First-principles data

| formula | symmetry | method | formation energy [eV/atom] |
|---|---|---|---|
| lanthanum aluminum silicide (La2AlSi2) | Immm | r²SCAN | -0.69 |
| tantalum niobium carbide (Ta5NbC6) | P-62m | GGA-PBEsol | -0.16 |
| calcium vanadium oxide (Ca2VO3) | C2/m | r²SCAN | -2.87 |
| CsMgAuSe2 | Cmme | r²SCAN | -1.15 |
| Ga3As2Sb | P6_3mc | r²SCAN | -0.34 |
| GaPOSeS2 | P1 | DFT-LDA | -0.87 |
| cesium sodium lithium selenide (Cs2NaLiSe2) | P-4m2 | PET-MAD-S 1.6 (machine-learned potential) | -1.34 |
| Ga6InN5As2 | R3m | PET-MAD-S 1.6 (machine-learned potential) | -0.33 |